First-principles data

When interstitial hydrogen in amorphous indium silicon zinc oxide (In:Si:Zn = 3:1:2) (q = +1, H attached to an O that binds Zn at 2.06 Å, In at 2.20 Å and In at 2.26 Å, with the second-nearest O 1.58 Å from H) is calculated with r2SCAN (remark: a learned potential made the glass; this method's wavenumbers just missed their lab check), the harmonic O-H stretch wavenumber is 2709 cm-1, the O-H bond length is 1.016 Å and the Bader charge of H is 0.61 e.